Computed values

one-shot HSE06 on r2SCAN+rVV10 orbitals and geometries predicts that a free-standing (001) film of 6 cation layers cut from anatase (I41/amd) TiO2 (2×2 cell, with 3 HF taken up on each face per 57 Å² cell) (remark: not checked against measurements; these methods wrongly put other TiO2 phases below rutile) has a total energy referenced to the bulk P42/mnm rutile phase and isolated HF molecules (T = 0 K) of -172.0 meV per cation and a bulk energy of the corresponding polymorph with respect to rutile (P42/mnm) of -90.5 meV per cation.